Crystal & Symmetry & Theory & Result \\
\hline
monoclinic Y$_{8}$Cu$_{2}$S & C2/m & r²SCAN & bulk elastic modulus 51 GPa \\
orthorhombic Mg$_{3}$Au$_{2}$Zn$_{3}$ & Cmcm & r²SCAN & calculated energy band gap 0.00 eV \\